## Cu-Al compound Cu2Al3 (P-3m1), substitutional Zn impurity at the Al site (6-fold site), substitution level 1/18
HSE12s results
average DOS within approximately ±0.4 eV of the Fermi level: 0.231 states/eV per atom

## Zr3Ti2C4N (Imm2)
SCAN+rVV10 results
average DOS within approximately ±0.4 eV of the Fermi level: 0.178 states/eV per atom

## L12 Au3Cu, substitutional Na impurity at the Cu site, substitution level 1/8
HSE12 results
average DOS within approximately ±0.4 eV of the Fermi level: 0.224 states/eV per atom

## Si8C7Ge (Pmm2), neutral Si vacancy (site 4 of 6), supercell of 32 atoms
AM05 results
average DOS within approximately ±0.4 eV of the Fermi level: 0.154 states/eV per atom

## TaW3S3Se5 (P3m1), neutral H interstitial, 36-atom cell
rev-vdW-DF2 results
average DOS within approximately ±0.4 eV of the Fermi level: 0.168 states/eV per atom

## Ti-V-W compound TiV5W2 (I4/mmm)
TM results
average DOS within approximately ±0.4 eV of the Fermi level: 1.404 states/eV per atom

## PuH3 (plutonium hydride) (P6_3/mmc), substitutional La impurity at the Pu site, substitution level 1/6
PBEsol+SOC results
average DOS within approximately ±0.4 eV of the Fermi level: 0.954 states/eV per atom
total magnetic moment per cell: 22.58 μB
maximum site-projected spin moment: 4.432 μB
largest magnitude of the atomic orbital moment μL: 2.729 μB

## Nb2Ti3C5 (niobium titanium carbide) (C2/m)
SCAN+rVV10 results
average DOS within approximately ±0.4 eV of the Fermi level: 0.270 states/eV per atom

## ordered Ta0.25Nb0.75As0.5P0.5 (C2), substitutional S impurity at the As site (site 2 of 2), substitution level 1/8
vdW-DF3-opt2 results
average DOS within approximately ±0.4 eV of the Fermi level: 0.281 states/eV per atom

## Zr-In compound Zr2In9 (P-3), neutral In vacancy (11-fold site), supercell of 33 atoms
mBEEF results
average DOS within approximately ±0.4 eV of the Fermi level: 0.396 states/eV per atom

## Y6InTe5 (C2/m), neutral Te vacancy (site 1 of 3), 36-atom cell
LDA results
average DOS within approximately ±0.4 eV of the Fermi level: 0.467 states/eV per atom

## ordered Cd0.8Hg0.2O (C2/m), substitutional N impurity at the O site (next to 6 Cd), substitution level 1/15
HSE results
remark: doubtful: a missing or small moment may come from starting with too little spin, or none
average DOS within approximately ±0.4 eV of the Fermi level: 0.238 states/eV per atom

## La2AsSe (Pmmn), substitutional Ge impurity at the As site, substitution level 1/8
HSE results
average DOS within approximately ±0.4 eV of the Fermi level: 0.285 states/eV per atom

## ZnV2O4 (I41/amd), Cr substituting for V, 1 in 8
WC results
average DOS within approximately ±0.4 eV of the Fermi level: 0.549 states/eV per atom
spin polarisation near the Fermi level: 0.48 %
total magnetic moment per cell: 1.163 μB
maximum site-projected spin moment: 2.690 μB

## trirutile WV2O6, substitutional Mg impurity at the W site, substitution level 1/4
GGA-PBEsol results
average DOS within approximately ±0.4 eV of the Fermi level: 0.472 states/eV per atom
spin polarisation near the Fermi level: 59.30 %
total magnetic moment per cell: 11.72 μB
maximum site-projected spin moment: 1.242 μB

## ZrNi4Ga (F-43m)
LDA results
average DOS within approximately ±0.4 eV of the Fermi level: 0.832 states/eV per atom

## Zr5C4N (C2/m), neutral C vacancy (site 2 of 2), supercell of 30 atoms
SOGGA results
average DOS within approximately ±0.4 eV of the Fermi level: 0.232 states/eV per atom

## Hf-Pd compound Hf2Pd (Fd-3m)
HSE results
average DOS within approximately ±0.4 eV of the Fermi level: 0.526 states/eV per atom

## HfTiSe3Te (P21/m), Bi substituting for Ti, 1 in 4
GGA-PBEsol results
remark: doubtful: the average over energy may be far from the value at the Fermi level itself, and can even change the other way
average DOS within approximately ±0.4 eV of the Fermi level: 0.310 states/eV per atom

## In2GaTe3 (indium gallium telluride) (P-3m1), neutral In vacancy, supercell of 24 atoms
LAK results
average DOS within approximately ±0.4 eV of the Fermi level: 0.369 states/eV per atom

## Fe3Al (Fm-3m), V substituting for Fe (next to 4 Al and 4 Fe), 1 in 24
GGA-PBEsol results
remark: doubtful
average DOS within approximately ±0.4 eV of the Fermi level: 0.997 states/eV per atom
spin polarisation near the Fermi level: -18.05 %
total magnetic moment per cell: 41.27 μB
maximum site-projected spin moment: 2.339 μB

## Zr-Ni-Cu compound ZrNi4Cu (F-43m), neutral Cu-on-Zr antisite defect, supercell of 24 atoms
GGA-PBEsol results
average DOS within approximately ±0.4 eV of the Fermi level: 0.932 states/eV per atom

## Ru-Ni compound Ru3Ni (P-6m2)
optB86b-vdW results
average DOS within approximately ±0.4 eV of the Fermi level: 1.047 states/eV per atom

## Mo-Pt compound MoPt2 (Cmcm), neutral Mo vacancy, supercell of 36 atoms
HSE results
average DOS within approximately ±0.4 eV of the Fermi level: 0.474 states/eV per atom